{"compound": "tetragonal Zr3TiO8", "space_group": "No. 121", "system": "(001)-plane biaxial strain: -1.5%", "method": "PBE", "orientationally averaged effective hole mass (harmonic average) [m_0]": 1.578, "E_strain [meV per atom]": 7.703, "mean in-plane stress σ∥ (positive = tensile) [GPa]": -7.396}
{"compound": "tetragonal Ag2AlGaS4", "space_group": "No. 82", "method": "WC", "orientationally averaged effective hole mass (harmonic average) [m_0]": 0.575}
{"compound": "triclinic Hf2ZrSnO8", "space_group": "No. 1", "system": "[001] axis strained uniaxially by +2.4%", "method": "PBEsol", "remark": "doubtful", "orientationally averaged effective hole mass (harmonic average) [m_0]": 2.134}
{"compound": "rutile TiO2", "space_group": "No. 136", "system": "at 6 GPa", "experiment": "TiO2 (anatase, I41/amd) at ambient pressure: hole mass 0.8 m_e (298 K)", "method": "PW91", "orientationally averaged effective hole mass (harmonic average) [m_0]": 2.760}